1. anatase TiO2 with 1 Sc for Ti and 1 P for Ti in 16 formula units, lowest arrangement found, stress-free, space group P1, the ideal anatase cell's axes a ≤ b: PBEsol on r2SCAN+rVV10 geometries (remark: not checked against measurements) a-axis Born effective charge averaged over the P atoms 3.77 e, average Z*bb(P) 4.90 e, average Born effective charge of P along the c axis 4.60 e, a-axis Born effective charge averaged over the O atoms -3.18 e, average Z*bb(O) -2.93 e, average Born effective charge of O along the c axis -2.64 e
2. P/Li co-substituted rutile TiO2 (3 P and 1 Li per 16 f.u., each replacing one Ti), most stable configuration found, cell and ions fully relaxed, P1 symmetry, ideal rutile axes (a ≤ b): PBEsol on r2SCAN+rVV10 geometries (remark: not checked against measurements; the rutile cell can't hold a distortion that may lower it) a-axis Born effective charge averaged over the P atoms 4.14 e, average Z*bb(P) 4.23 e, average Born effective charge of P along the c axis 4.93 e, a-axis Born effective charge averaged over the O atoms -2.39 e, average Z*bb(O) -2.42 e, average Born effective charge of O along the c axis -3.01 e